DFT-PBEsol predicts that Cr migration by the vacancy mechanism in Nb (Im-3m) (path: the lowest for long-range travel, on Nb's site, paired with a vacancy of Nb) (remark: this method makes the host too soft in shear; an unconfirmed saddle; this method missed its lab check) has a biaxial strain sensitivity of the activation energy for migration, (110) plane, tension positive, signed minimum over orientations of -67 meV/%, a rate of change of the diffusion barrier with equibiaxial tensile strain in the (110) plane, highest value over orientations of 35 meV/% and a strain coefficient of the migration energy under uniaxial tension along [100] of -10 meV/%.